Simulation summary

Calculations on a Ca–Hf defect pair (Ca_Al–Hf_Al) in aluminium nitride (charge +1, spin 1/2, about C1 symmetry, nucleus: N with 4 Al at 1.85 to 1.90 Å, 2.78 Å from the atom with the most spin) with r2SCAN on HSE06 geometries (remark: in a test radical the isotropic part was over 25% off the all-electron value) yield an isotropic ¹⁴N hyperfine coupling a of 4.27 MHz and an axial ¹⁴N hyperfine coupling b (A∥ = a + 2b) of 3.31 MHz.